Calculated properties

* indium antimonide-I, oxygen replacing antimony: DD-RSH-CAM (remark: this charge state isn't settled) shortest O–In separation, defect charge +1 2.18 Å, Δr(O) from the lattice site, q = +1 0.64 Å
* an O vacancy with added H near the interface of amorphous Al2O3 on amorphous InGaZnO4, 0.2 Å into the amorphous InGaZnO4 from interface 1: TASK (remark: one site in one model; one charge is only metastable; the glass itself may hold the carrier; the passivant doesn't stay bonded at the defect; its depth differs with its charge; the same calculation in HSE06 missed its lab check) +3/+2 trap level above the valence band edge of amorphous InGaZnO₄ 2.85 eV
* Al2O3 on cation-terminated In0.5Ga0.5As(001), O atom (bonded to 3 Al at 1.75 to 1.98 Å; 2.6 Å from the defect's centre; 5.8 Å into the amorphous Al2O3 from the interface) at an O vacancy (charge 0; 4.5 Å into the amorphous Al2O3 from the interface) in a stack: PBEsol ΔSCF on HSE06 geometries (remark: atoms' shifts narrowly missed their lab check; one small model of the interface; the alloy is an ordered stand-in) change in the same atom's O 1s binding energy on introducing the defect -0.29 eV, initial-state contribution to the O 1s core-level shift relative to the same atom without the defect 0.08 eV, contribution of final-state screening to the oxygen 1s XPS shift compared with the same atom without the defect -0.37 eV
* the reaction CoO(CH2CHCH2)* → CoO* + CH2CHCH2* on Co(0001): harmonic transition-state theory on optB88-vdW//rev-vdW-DF2 (remark: the same calculation in rev-vdW-DF2 missed its lab check on barriers) log10 kf(200 °C) in s⁻¹ 5.2, log10 kf(300 °C) in s⁻¹ 6.5, log10 kf(400 °C) in s⁻¹ 7.5, log10 of the reverse rate constant in s⁻¹ at 300 °C, per site at unit coverages 9.2
* gaseous MoC4F6O4 in the saturated vapor over solid Mo2(O2CCF3)4, molecular crystal, space group P-1, 1 formula unit per primitive cell: PBE0-D4//rev-vdW-DF2 (remark: the same calculation in rev-vdW-DF2 missed its lab check on differences between like compounds; melting and decomposition are ignored; this method overstates metal-organics' vapor pressures, on average over tenfold; a very soft mode may overstate the entropy and pressure) molar fraction at a saturation vapour pressure of 1 Torr 2.2e-26
* polar orthorhombic (Pca21) ZrO2 with La on 3.12% of the cation sites, Ga on 3.12% of the cation sites and compensating vacancies on 1.56% of the O sites, stress-free, one quasi-random Zr30LaGaO63 cell, lowest unconstrained path found for polarization reversal in 32 formula units: HSE06 on r2SCAN+rVV10 geometries calculated band gap (at the transition state) 5.14 eV
* SiHOC(CF₃)(CHC(CF₃)(O))(ads) on Rh(111): rev-vdW-DF2 (remark: this method missed its lab check) formation energy against H₂O(g), CH₄(g), SiH₄(g), HF(g) and H₂(g) 6.18 eV
* antipolar orthorhombic HfO₂ (Pbca) with 6.25 cat.% Gd, 3.12 cat.% Ce and charge-compensating oxygen vacancies (1.56% of O sites), zero stress, one Hf₂₉Gd₂CeO₆₃ special quasirandom structure (SQS): DFT (LDA) (remark: not checked against measurements) shortest pseudocubic lattice parameter 4.993 Å, median of the three pseudocubic lattice parameters 5.055 Å, max(apc, bpc, cpc) 5.199 Å
* gaseous trimethylantimony (SbMe3), Sb atom (bonded to 3 C), isolated gas-phase molecule: HSE06 ΔSCF on r2SCAN+rVV10 geometries (remark: its lab check passed, but lacked some of these elements; its calibration, in a metal, may not carry over) EB(Sb 3d5/2) (E_vac = 0, calibrated to one experimental line) 534.38 eV
* gaseous SiCl(OMe)⁺, doublet, cation of: chloro(methoxo)silicon: ωB97X-D3(BJ) Si–Cl distance 1.969 Å, Si–O distance 1.555 Å, θ(Cl–Si–O) 119 deg
* the aqueous conversion of [Ni(C4H4O4)(H2O)5] (octahedral, triplet, ligand bound by 1 carboxyl O) to [Ni(C4H4O4)(H2O)4] (octahedral, triplet, ligand bound by 2 carboxyl O), balanced by liquid water; ligand, in any protonation state: succinate: LC-ωPBE-D3(BJ)/SMD//B3LYP-D4 with no outer waters (remark: not checked against measurements) change in standard Gibbs free energy at 25 °C 7.1 kJ/mol
* HCOO on Mo(110): optB88-vdW//rev-vdW-DF2 (remark: the same calculation in rev-vdW-DF2 missed its lab check) formation energy relative to H₂O(g), CH₄(g) and H₂(g) -0.26 eV
* B–Fe pair (neutral atoms, isolated), pair energy minus the sum of the isolated-atom energies, lowest state found: scalar-relativistic Hartree-Fock (remark: not checked against measurements) V(r = 0.35 Å) 761.0 eV, V(r = 0.4 Å) 544.1 eV, V(r = 0.45 Å) 400.3 eV, V(r = 0.5 Å) 297.8 eV, V(r = 0.6 Å) 164.8 eV, V(r = 0.7 Å) 93.09 eV
* cubic RuSi (ruthenium monosilicide) (#221), tungsten replacing ruthenium: DFT (r2SCAN) (remark: not checked against measurements) formation energy above that of the most favorable W site, at the Ru-rich extreme where the formation energy of a native defect falls to zero 0.00 eV, formation energy above that of the most favorable W site, at the Si-rich extreme where the formation energy of a native defect falls to zero 0.00 eV, ΔEf relative to the most stable W site (midpoint chemical potentials) 0.00 eV
* the gas-phase reaction BCl2(OPh) → BCl2 + OPh: a collision-limit estimate on ωB97M(2)//PBE0-D3(BJ) (remark: not checked against measurements) maximum possible log10 k∞ at 200 °C, k∞ in s⁻¹ -34.6, maximum possible log10 k∞ at 300 °C, k∞ in s⁻¹ -25.1, maximum possible log10 k∞ at 400 °C, k∞ in s⁻¹ -18.5
* diamond cubic silicon, substitutional platinum impurity paired with a substitutional carbon impurity, charge -1, spin 1/2, about Cs symmetry, nucleus: Si with 4 Si at 2.35 to 2.39 Å, 5.44 Å from the atom with the most spin: hybrid DFT (HSE06) (remark: the isotropic part lacks core polarization) A_iso(²⁹Si) -33.5 MHz, ²⁹Si dipolar hyperfine coupling T (A∥ = a_iso + 2T) -2.11 MHz
* fluorinated hexagonal wurtzite (P6_3mc) ZnO(10-10) with 11.9 F/nm², reaction Zn(HCOO)* + F* → Zn vacancy + ZnF(HCOO)(g) at a top Zn atom (originally bonded to 4 F and 1 O), periodic surface cell, 1.34 nm² in area: RPBE//r2SCAN+rVV10 (remark: not checked against measurements; the surface is metastable, as it has a lower form) ΔE_des of the etch product 0.97 eV
* the second transition state in the aqueous cleavage of the Ti-O bond of Ti(OH)2F-OTi(OH)3 (a cluster model of TiO2) by HF with H3O⁺, 3 further explicit waters, etchant at 1 mol/L, its parts already together, a path on which the metal first binds the new group; at this point: H transfer: B3LYP-D4/C-PCM length of the Ti–O bond to the leaving group 1.996 Å, magnitude of the imaginary vibrational frequency 787 cm-1
* ZrO₂ (polar orthorhombic Pca2₁) doped with Be on 6.25% of the cation sublattice and charge-balanced by vacancies on 3.12% of O sites, σ = 0, Zr₃₀Be₂O₆₂ SQS (one configuration), monodomain, direction 1 = longest axis, direction 3 = +P defined from the fluorite structure: DFT-PBEsol (remark: not checked against measurements) elastic tensor component C11 328 GPa, elastic tensor component C22 334 GPa, elastic tensor component C33 335 GPa, elastic tensor component C23 115 GPa, elastic tensor component C13 101 GPa, elastic tensor component C12 127 GPa
* a-InGaZnO₄ cooled at a rate of 3 × 10¹² K/s, O atom (bonded to 1 In, 1 Ga and 1 Zn; 2.93 Å from the defect) at interstitial H (charge +1; as a hydroxyl; nearest metals Ga at 2.5 Å, Ga at 2.5 Å, In at 2.7 Å, In at 2.7 Å and In at 3.0 Å): HSE06 on r2SCAN geometries (remark: such values missed their lab check; a learned potential made the glass) ¹⁷O quadrupole coupling C_Q (eQV_zz/h) 5.41 MHz
* Ir(CH2CHCH2)(CO)3 adsorbed on Ir(211): optB88-vdW//rev-vdW-DF2 (remark: the same calculation in rev-vdW-DF2 missed its lab check; some starts fell apart, so it may be short-lived) adsorption energy E_ads (negative = bound) -3.83 eV, formation energy w.r.t. Ir(s) + CH₄(g) + H₂O(g) + H₂(g) 5.55 eV
* non-crystalline In–Ga–Zn oxide with [In]:[Ga]:[Zn] = 1:2:1, Ga atom (neighbours O at 1.80, 1.85, 1.85 and 1.93 Å; nearest metal In at 2.92 Å; 2.48 Å from the defect) at an O vacancy (charge +2; the missing O was bonded to 1 In and 2 Ga; nearest metals Ga at 2.1 Å, In at 2.4 Å, Ga at 2.5 Å, Ga at 3.2 Å and Ga at 3.4 Å): DFT (r2SCAN) (remark: not checked against measurements; a learned potential made the glass; without the cell's charged background, about 0.2 eV higher per unit of positive charge; with the core hole its sign may differ) initial-state contribution to the Ga 1s binding energy shift from the average over Ga atoms in the defect-free film 0.47 eV, initial-state contribution to the Ga 1s binding energy shift, referenced to the same atom with no defect present 0.74 eV
* rhombohedral lanthanum aluminate (#167), oxygen–aluminum divacancy, in the q = -1 charge state: DFT (r2SCAN) average Bader charge of 4 O atoms 2.2 Å from the defect center -1.45 e, average Bader charge of 2 La atoms 2.8 Å from the defect center 2.13 e, average Bader charge of 2 La atoms 2.9 Å from the defect center 2.13 e, Bader charge of one O atom 3.0 Å from the defect center -1.45 e, Bader charge of one Al atom 3.0 Å from the defect center 2.48 e, average Bader charge of 3 O atoms 3.2 Å from the defect center -1.57 e
* amorphous Al₂O₃ with a surface OH density of 7.2 nm⁻², surface Al atom (bonded to 4 O, and to O of the adsorbate; 3.2 Å below the adsorbate-free surface's top heavy atom; one of 2 alike) beside reacted MeCHO (bonded to the surface, from which H2O came loose), coverage = 0.90/nm2: PBEsol ΔSCF on r2SCAN+rVV10 geometries (remark: one small patch, and a learned potential made the glass; the surface is metastable, as it has a lower form; its calibration, in a metal, may not carry over; other products may be lower) Al 2p3/2 core-level binding energy (CLBE, from the surface's pre-adsorption vacuum level, aligned to one measured peak) 79.46 eV
* tetragonal CuAl₂ (copper dialuminide) (#140), migration of the fluorine interstitial, top of the minimum-energy path for diffusion along [001], 4 Al in the first coordination shell of F: DFT (r2SCAN) (remark: rough, from a coarse k-mesh) defect relaxation volume 10.3 Å^3
* amorphous In-Ga-Zn oxide (In:Ga:Zn = 3:1:2), Zn atom (bonded to 4 O; 3.84 Å from the defect) at an O vacancy (charge 0; the missing O was bonded to 1 In, 1 Ga and 2 Zn; nearest metals Ga at 1.7 Å, In at 1.9 Å, Zn at 2.4 Å, Zn at 2.9 Å and Zn at 2.9 Å): LAK on r2SCAN geometries (remark: such values missed their lab check; a learned potential made the glass; includes a lasting rearrangement of the glass) ⁶⁷Zn quadrupolar coupling constant C_Q 23.0 MHz
* Si dangling bond back-bonded to three Si atoms near the Al₂O₃/Si(001) interface, 0.9 Å into the Si from interface 1, the upper (001) face of Si against Al2O3, total charge 0, reaction: Si-H + H′2 → Si-H′ + HH′: RPBE (remark: one path at one site in one model; more than one step, with one saddle converged; the same calculation in HSE06 missed its lab check) ETS − [E(neutral passivated site) + E(H₂, gas)] 2.19 eV
* elementary step Al(CH₃CH(CH₂)CH₃)2F* → Al(CH₃CH(CH₂)CH₃)2* + F* over the Al–Co-terminated (110) surface of CoAl: RPBE//rev-vdW-DF2 (remark: this method puts whole depositions too far uphill) energy of reaction with all species adsorbed separately 0.52 eV
* a free-standing (101) film of 8 cation layers cut from polar orthorhombic (Pca21) ZrO2, polar axis c, with 3 HCl taken up on each face per 37 Å² cell: PBEsol on r2SCAN+rVV10 geometries (remark: not checked against measurements; includes the effect of the field from its faces' net charge; it may have no barrier to the lower form; only metastable) surface excess energy per unit area relative to the parent crystal and gaseous HCl at 0 K, averaged over both sides -0.020 J m-2, relative energy (references: bulk monoclinic P21/c and free HCl, 0 K) 46.5 meV per cation, E_ads per HCl on the clean slab (negative if exothermic) -1.391 eV
* pristine MgO(100), etch step CH3Cl(g) → CH3 (on 1 O) + Cl (on 1 Mg) (CH3Cl breaking its C-Cl bond), simulation box with 1.41 nm² in-plane area: transition-state theory on RPBE//r2SCAN+rVV10 (remark: not checked against measurements) log₁₀[r(1 Torr, 25 °C)/s⁻¹] for reaction from the gas phase (r per free site) -28.1, log₁₀[r(1 Torr, 250 °C)/s⁻¹] for reaction from the gas phase (r per free site) -14.9, log₁₀[r(1 Torr, 600 °C)/s⁻¹] for reaction from the gas phase (r per free site) -7.6
* dissociation of adsorbed CH₃NH₂ into adsorbed CH₃ and NH₂ on Si-terminated C49 TiSi₂(021) (lattice parameters a < c < b): optB88-vdW//rev-vdW-DF2 (remark: not checked against measurements) energy of reaction with all species adsorbed separately -1.66 eV
* adsorbed CH₃NH₂ on Al-terminated RuAl(100): rev-vdW-DF2 (remark: this method missed its lab check; the program warned about an electronic state) adsorption energy E_ads (negative = bound) -1.12 eV, formation energy relative to CH₄(g), NH₃(g) and H₂(g) -0.08 eV